First-principles data

With r2SCAN on r2SCAN+rVV10 geometries, we obtain for a surface Al atom (bonded to 3 O, and to N of the adsorbate; 0.3 Å above the adsorbate-free surface's top heavy atom; one of 2 alike) beside intact adsorbed SiMe2(NMe2)2 on pristine (0001) facet of α-phase Al$_2$O$_3$ (coverage 0.73 per nm²) (remark: at best metastable, as a reacted form is lower) a Bader charge on Al in the ground state of 2.47 e, a Bader charge on core-ionised Al, counting the hole's positive charge of 2.92 e and a CLS_max − CLS_min for Al 2p3/2 over like atoms (initial state) of 0.05 eV.